Calculated properties

1. gaseous LiF, name: lithium fluoride: binary-encounter-Bethe (BEB) theory on G0W0 levels//ωB97X-D3(BJ) (remark: not checked against measurements) k_ion (Maxwellian electrons, k_BT = 2 eV) 7.3e-17 m³/s, k_ion (Maxwellian electrons, k_BT = 3 eV) 6.6e-16 m³/s, k_ion (Maxwellian electrons, k_BT = 5 eV) 4.4e-15 m³/s, k_ion (Maxwellian electrons, k_BT = 10 eV) 2.2e-14 m³/s
2. gaseous W(NtBu)2, name: bis(tert-butylimido)tungsten: binary-encounter-Bethe (BEB) theory on G0W0 levels//ωB97X-D3(BJ) (remark: not checked against measurements; spin-contaminated) k_ion (Maxwellian electrons, k_BT = 2 eV) 1.9e-15 m³/s, k_ion (Maxwellian electrons, k_BT = 3 eV) 1.1e-14 m³/s, k_ion (Maxwellian electrons, k_BT = 5 eV) 5.7e-14 m³/s, k_ion (Maxwellian electrons, k_BT = 10 eV) 2.6e-13 m³/s
3. gaseous GeH2(NH2)2, name: diaminogermane: binary-encounter-Bethe (BEB) theory on G0W0 levels//ωB97X-D3(BJ) (remark: not checked against measurements) k_ion (Maxwellian electrons, k_BT = 2 eV) 2.7e-16 m³/s, k_ion (Maxwellian electrons, k_BT = 3 eV) 2.2e-15 m³/s, k_ion (Maxwellian electrons, k_BT = 5 eV) 1.4e-14 m³/s, k_ion (Maxwellian electrons, k_BT = 10 eV) 7.1e-14 m³/s
4. gaseous Ge(vinyl)2, name: divinylgermanium: binary-encounter-Bethe (BEB) theory on G0W0 levels//ωB97X-D3(BJ) (remark: not checked against measurements) k_ion (Maxwellian electrons, k_BT = 2 eV) 7.2e-16 m³/s, k_ion (Maxwellian electrons, k_BT = 3 eV) 4.8e-15 m³/s, k_ion (Maxwellian electrons, k_BT = 5 eV) 2.6e-14 m³/s, k_ion (Maxwellian electrons, k_BT = 10 eV) 1.2e-13 m³/s
5. gaseous Zr(tBu)(OMe)3, name: (tert-butyl)trimethoxozirconium: binary-encounter-Bethe (BEB) theory on G0W0 levels//ωB97X-D3(BJ) (remark: not checked against measurements) k_ion (Maxwellian electrons, k_BT = 2 eV) 1e-15 m³/s, k_ion (Maxwellian electrons, k_BT = 3 eV) 7.3e-15 m³/s, k_ion (Maxwellian electrons, k_BT = 5 eV) 4.4e-14 m³/s, k_ion (Maxwellian electrons, k_BT = 10 eV) 2.2e-13 m³/s
6. gaseous Hf(OMe)4(py), name: tetramethoxo(pyridine)hafnium: binary-encounter-Bethe (BEB) theory on Hartree-Fock orbitals with an ωB97M-V threshold (remark: not checked against measurements) k_ion (Maxwellian electrons, k_BT = 2 eV) 8.4e-16 m³/s, k_ion (Maxwellian electrons, k_BT = 3 eV) 6.4e-15 m³/s, k_ion (Maxwellian electrons, k_BT = 5 eV) 4.1e-14 m³/s, k_ion (Maxwellian electrons, k_BT = 10 eV) 2.2e-13 m³/s
7. gaseous Htfac, name: trifluoroacetylacetone (enol): binary-encounter-Bethe (BEB) theory on G0W0 levels//ωB97X-D3(BJ) (remark: not checked against measurements) k_ion (Maxwellian electrons, k_BT = 2 eV) 1.8e-16 m³/s, k_ion (Maxwellian electrons, k_BT = 3 eV) 1.7e-15 m³/s, k_ion (Maxwellian electrons, k_BT = 5 eV) 1.3e-14 m³/s, k_ion (Maxwellian electrons, k_BT = 10 eV) 8.5e-14 m³/s
8. gaseous Si(vinyl)3, name: trivinylsilicon: binary-encounter-Bethe (BEB) theory on G0W0 levels//ωB97X-D3(BJ) (remark: not checked against measurements) k_ion (Maxwellian electrons, k_BT = 2 eV) 1.1e-15 m³/s, k_ion (Maxwellian electrons, k_BT = 3 eV) 6.2e-15 m³/s, k_ion (Maxwellian electrons, k_BT = 5 eV) 3.3e-14 m³/s, k_ion (Maxwellian electrons, k_BT = 10 eV) 1.5e-13 m³/s
9. gaseous Ge(OH)(OiPr), name: hydroxo(isopropoxo)germanium: binary-encounter-Bethe (BEB) theory on G0W0 levels//ωB97X-D3(BJ) (remark: not checked against measurements) k_ion (Maxwellian electrons, k_BT = 2 eV) 3e-16 m³/s, k_ion (Maxwellian electrons, k_BT = 3 eV) 2.7e-15 m³/s, k_ion (Maxwellian electrons, k_BT = 5 eV) 1.9e-14 m³/s, k_ion (Maxwellian electrons, k_BT = 10 eV) 1e-13 m³/s
10. gaseous ScCl3(py), name: trichloro(pyridine)scandium: binary-encounter-Bethe (BEB) theory on G0W0 levels//ωB97X-D3(BJ) (remark: not checked against measurements) k_ion (Maxwellian electrons, k_BT = 2 eV) 5.8e-16 m³/s, k_ion (Maxwellian electrons, k_BT = 3 eV) 5.3e-15 m³/s, k_ion (Maxwellian electrons, k_BT = 5 eV) 3.6e-14 m³/s, k_ion (Maxwellian electrons, k_BT = 10 eV) 1.9e-13 m³/s
11. gaseous Ni(CO)2(PH3), name: dicarbonyl(phosphine)nickel: binary-encounter-Bethe (BEB) theory on G0W0 levels//ωB97X-D3(BJ) (remark: not checked against measurements) k_ion (Maxwellian electrons, k_BT = 2 eV) 7e-16 m³/s, k_ion (Maxwellian electrons, k_BT = 3 eV) 4e-15 m³/s, k_ion (Maxwellian electrons, k_BT = 5 eV) 2.1e-14 m³/s, k_ion (Maxwellian electrons, k_BT = 10 eV) 1e-13 m³/s
12. gaseous TeO2Cl2, name: dichlorodioxotellurium: binary-encounter-Bethe (BEB) theory on G0W0 levels//ωB97X-D3(BJ) (remark: not checked against measurements) k_ion (Maxwellian electrons, k_BT = 2 eV) 1.4e-16 m³/s, k_ion (Maxwellian electrons, k_BT = 3 eV) 1.6e-15 m³/s, k_ion (Maxwellian electrons, k_BT = 5 eV) 1.3e-14 m³/s, k_ion (Maxwellian electrons, k_BT = 10 eV) 8e-14 m³/s